First-principles data

YFe5Al7 (Imm2), ion: Al, by: vacancy, directions: 1 / a learned potential (on structures that it relaxed and DFT didn't) / diffusion barrier of aluminum vacancies along the easiest route, computed with a machine-learning force field (MLFF): 0.62 eV